crystal & case & functional & remark & formation energy (q = +1) [eV] & formation energy (q = 0) [eV] & formation energy (q = -1) [eV] \\
\hline
near-interface hydrogen interstitial in HfO$_{2}$/SiO$_{2}$/strained Si$_{0.75}$Ge$_{0.25}$(001) (lattice-matched in plane to Si) & 6.6 Å into the Si0.75Ge0.25 from interface 4, the lower (001) face of Si0.75Ge0.25 against SiO2, bonded to 2 Si at charge +1, bonded to 1 Si at charge -1, Fermi level at the VBM of Si0.75Ge0.25, against H2 molecules & r²SCAN & one site in one model; not checked against measurements & 1.24 & 1.61 & 1.84 \\